Computed values

GFN1-xTB (tight binding) predicts that Al<sub>2</sub>AsP (space group P-4m2) has an enthalpy of mixing ΔH<sub>mix</sub> from the F-43m end members AlP and AlAs of -28.21 meV per atom. B3LYP predicts that Al<sub>4</sub>As<sub>3</sub>P (space group P-43m) (remark: doubtful: it includes the strain energy of another functional's geometry) has an enthalpy of mixing ΔH<sub>mix</sub> from the F-43m end members AlP and AlAs of 6.970 meV per atom.